Relaxed structures from a DFT study of an adlayer of SiCl on Rh(100)

They can include metastable forms and reference structures, such as a clean host or a free molecule. Learned potentials proposed many of the starting structures, and made any amorphous part.

A slab (Cl16Rh80Si16), relaxed in rev-vdW-DF2 with the first 48 atoms held:
112
Lattice="10.7803 0 0 0 10.7803 0 0 0 25" pbc="T T F"
Rh 0 0 6
Rh 2.695 0 6
Rh 5.39 0 6
Rh 8.085 0 6
Rh 0 2.695 6
Rh 2.695 2.695 6
Rh 5.39 2.695 6
Rh 8.085 2.695 6
Rh 0 5.39 6
Rh 2.695 5.39 6
Rh 5.39 5.39 6
Rh 8.085 5.39 6
Rh 0 8.085 6
Rh 2.695 8.085 6
Rh 5.39 8.085 6
Rh 8.085 8.085 6
Rh 1.347 1.347 7.906
Rh 4.043 1.347 7.906
Rh 6.738 1.347 7.906
Rh 9.433 1.347 7.906
Rh 1.347 4.043 7.906
Rh 4.043 4.043 7.906
Rh 6.738 4.043 7.906
Rh 9.433 4.043 7.906
Rh 1.347 6.738 7.906
Rh 4.043 6.738 7.906
Rh 6.738 6.738 7.906
Rh 9.433 6.738 7.906
Rh 1.347 9.433 7.906
Rh 4.043 9.433 7.906
Rh 6.738 9.433 7.906
Rh 9.433 9.433 7.906
Rh 0 0 9.811
Rh 2.695 0 9.811
Rh 5.39 0 9.811
Rh 8.085 0 9.811
Rh 0 2.695 9.811
Rh 2.695 2.695 9.811
Rh 5.39 2.695 9.811
Rh 8.085 2.695 9.811
Rh 0 5.39 9.811
Rh 2.695 5.39 9.811
Rh 5.39 5.39 9.811
Rh 8.085 5.39 9.811
Rh 0 8.085 9.811
Rh 2.695 8.085 9.811
Rh 5.39 8.085 9.811
Rh 8.085 8.085 9.811
Rh 1.355 1.348 11.69
Rh 4.051 1.347 11.691
Rh 6.745 1.348 11.691
Rh 9.44 1.347 11.69
Rh 1.34 4.043 11.69
Rh 4.035 4.043 11.69
Rh 6.729 4.043 11.691
Rh 9.425 4.043 11.69
Rh 1.355 6.738 11.69
Rh 4.051 6.738 11.69
Rh 6.745 6.738 11.69
Rh 9.44 6.738 11.69
Rh 1.34 9.433 11.69
Rh 4.035 9.433 11.69
Rh 6.729 9.433 11.691
Rh 9.425 9.433 11.69
Rh 0 0 13.786
Rh 2.695 0 13.787
Rh 5.39 0 13.789
Rh 8.084 0 13.789
Rh 0 2.696 13.787
Rh 2.695 2.695 13.787
Rh 5.39 2.695 13.79
Rh 8.085 2.695 13.787
Rh 0 5.391 13.787
Rh 2.695 5.39 13.788
Rh 5.39 5.39 13.788
Rh 8.085 5.391 13.788
Rh 0 8.085 13.787
Rh 2.695 8.085 13.787
Rh 5.39 8.085 13.789
Rh 8.085 8.085 13.787
Si 1.304 1.347 15.163
Si 3.998 1.348 15.165
Si 6.694 1.348 15.168
Si 9.389 1.348 15.164
Si 1.391 4.043 15.164
Si 4.086 4.043 15.166
Si 6.781 4.043 15.165
Si 9.476 4.043 15.164
Si 1.304 6.737 15.164
Si 3.999 6.738 15.165
Si 6.694 6.737 15.165
Si 9.389 6.738 15.165
Si 1.391 9.433 15.164
Si 4.086 9.433 15.166
Si 6.781 9.432 15.166
Si 9.476 9.434 15.164
Cl 0.842 1.347 17.154
Cl 3.537 1.349 17.156
Cl 6.232 1.347 17.16
Cl 8.927 1.349 17.155
Cl 1.853 4.042 17.155
Cl 4.548 4.044 17.158
Cl 7.243 4.042 17.156
Cl 9.938 4.044 17.156
Cl 0.842 6.737 17.155
Cl 3.538 6.739 17.156
Cl 6.232 6.737 17.157
Cl 8.928 6.739 17.156
Cl 1.852 9.432 17.155
Cl 4.547 9.434 17.157
Cl 7.243 9.432 17.157
Cl 9.938 9.435 17.155
